Calculated properties

| crystal | symmetry | theory | result |
|---|---|---|---|
| GaMgTlCl6 | P312, No. 149 | HSE06 hybrid DFT | theoretical minimum direct band gap 4.613 eV; hole effective mass (harmonic mean over directions) 0.713 m₀; modulus of rigidity (Hill average) 8.70 GPa; polycrystalline Young's modulus (Hill) 22.84 GPa; elastic stiffness c11 44.41 GPa; elastic stiffness c12 19.34 GPa |
| PtCo2Mn9 | P-3m1, No. 164 | TM | D(E) averaged from about 0.4 eV below to about 0.4 eV above EF 1.342 states/eV per atom |